{"formula": "AlNbO4", "sg": "F-43m", "xc": "HSE06", "volume [Å³ per atom]": 23}
{"formula": "Hf2CrIn", "sg": "No. 123", "xc": "GGA-PBEsol", "density of states within about 0.2 eV of the Fermi level [states/eV per atom]": 0.722, "mean Fermi velocity [10⁵ m/s]": 3.258, "shear modulus (Hill average) [GPa]": 53.00, "Young's modulus (Hill average) [GPa]": 139.9, "elastic constant C11 [GPa]": 213.8, "elastic constant C12 [GPa]": 81.65}
{"formula": "InGa3Al2P6", "sg": "Cm", "xc": "PBEsol+D3", "remark": "doubtful: it includes the strain energy of another functional's geometry", "energy of formation [eV per atom]": -0.4}
{"formula": "BiSb3Nb4O16", "sg": "No. 1", "xc": "HSE06", "remark": "doubtful: the cell isn't fully relaxed", "volume [Å³ per atom]": 14}